DFT results

## RuSi (Pm-3m), in shear on (112) along [11-1], other stresses relaxed
r2SCAN meta-GGA results
remark: past the first instability in r2SCAN
length of the most stretched Ru–Si bond at 14% shear strain: 2.753 Å
length of the most stretched Ru–Si bond at 17.5% shear strain: 2.826 Å
length of the most stretched Ru–Si bond at 21% shear strain: 2.904 Å
length of the most stretched Ru–Si bond at 24.5% shear strain: 2.985 Å
length of the most stretched Ru–Si bond at 28% shear strain: 3.071 Å
length of the most stretched Ru–Si bond at 31.5% shear strain: 3.157 Å